Calculated properties

TMS-functionalized SiO₂(101) (α-cristobalite, 2.4 OTMS and 2.4 OH per nm²), band of the umbrella of CH3 bonded to Si (5 modes per cell) at the reacting site after the step O-H* + SiMe3(NMe2) → O-SiMe3* + HNMe2, 1.6 nm² surface cell by DFT (PBEsol) (remark: not checked against measurements; one of several forms of this termination; the product may have lower forms; rough, from few k-points) -> absolute IR intensity A per cell (E ∥ surface, both directions summed) 190 km/mol